Simulation summary

PET-OMat-S (machine-learned potential) run on TaNb2W3 [P1] finished: heat of formation = -0.05 eV/atom
PBEsol run on HfGeSi2O8 [R3m] (remark: doubtful: it includes the strain energy of another functional's geometry) finished: heat of formation = -2.52 eV/atom
AM05 run on HfNbSe2Te2, two-dimensional structure finished: heat of formation = -0.81 eV/atom
PET-OMat-S (machine-learned potential) run on CoPtPdNi [Pm] finished: heat of formation = -0.04 eV/atom